1. In6N3PAs2 (P31m): OFR2 (remark: doubtful: it includes the strain energy of another functional's geometry) formation energy from the elements -0.02 eV/atom